DFT results

AgNiTi2 (Fm-3m) / hybrid DFT (HSE06) (remark: doubtful: it includes the strain energy of another functional's geometry) / formation energy 0.1 eV/atom
AlSe (Fm-3m) / DFT (LDA) / density of states within about 0.2 eV of the Fermi level 0.440 states/eV per atom / mean Fermi velocity 8.849 10⁵ m/s
half-Heusler IrNbGe (F-43m), [111] axis strained uniaxially by +1.5% / TM / energy relative to the unstrained cell -0.169 meV/atom / uniaxial stress, positive in tension 3.101 GPa
Ga2SSe2 (Imm2), -1% biaxial strain in the (001) plane / DFT (r2SCAN) / longest distance from S to its first shell of neighbours 2.211 Å / strain normal to the (001) plane 0.878 %
rock salt InSe (Fm-3m) / RPA@r²SCAN / energy relative to the R3m structure 113.4 meV/atom
PdMgO3 (R-3) / DFT (PBEsol) / electron effective mass 1.99 m_e
Bi2Au3KRb2 (R-3m) / DFT (r2SCAN) / elastic Debye temperature 98.65 K
ordered Mg0.5Cd0.5S0.75Te0.25 (Cmmm) / PET-OMat-S (machine-learned potential) (remark: without LO-TO splitting) / highest zone-center phonon 249 cm-1
AlIn2BP4 (I-42m) / DFT (r2SCAN) / mean electronic relative permittivity 9.719 / long-wavelength refractive index (mean over directions) 3.118
MgSr5O6 (C2/m) / r²SCAN+D3(BJ)-ATM / formation energy -2.9 eV/atom
Al2InMn (I4/mmm) / hybrid DFT (HSE06) / magnetic moment 1.0 μB/atom
ZrSe5 (Cmcm) / HSE06+D3(BJ) / volume 25 Å³/atom
Bi2O2Te (I4/mmm), under biaxial strain of -0.8% in the (110) plane / DFT (r2SCAN) (remark: without LO-TO splitting) / highest zone-center phonon 405 cm-1
V2SnO6 (C2/c) / optB88-vdW (remark: doubtful: it includes the strain energy of another functional's geometry) / formation energy -2.3 eV/atom
Mg2PbSnSeTe3 (Pm) / r²SCAN+rVV10 (remark: doubtful) / electron effective mass 0.25 m_e
Bi2Se3 (P-3m1) / HSE03 / calculated smallest direct gap 0.832 eV [experiment: Bi2Se3 (tetradymite, R-3m): band gap 0.27 eV (298 K)]